Crystal; Case; Functional; Remark; Binding energy Eb referenced to an isolated F atom, positive for a bound state, with the defect charge unchanged at +1 [eV]; Binding energy Eb referenced to an isolated F atom, positive for a bound state, with the defect charge unchanged at 0 [eV]; F binding energy with EF at the valence band edge of a-InGaZnO4 (free-atom reference, positive = bound) [eV]; F binding energy with EF at midgap of a-InGaZnO4 (free-atom reference, positive = bound) [eV]; Binding energy Eb referenced to an isolated F atom, positive for a bound state, for the Fermi level at the conduction band minimum of amorphous InGaZnO4 [eV]
O vacancy with added F near the amorphous SiO2/amorphous InGaZnO4 interface (model 2); 0.4 Å into the a-SiO2 from interface 1; r2SCAN; "one site in one model; includes a wider rearrangement of the stack; not checked against measurements"; 6.90; 3.80; 6.05; 6.78; 6.02